Computed values

- CuHfSc in C2/m, #12: DFT (r2SCAN) E_form -0.10 eV per atom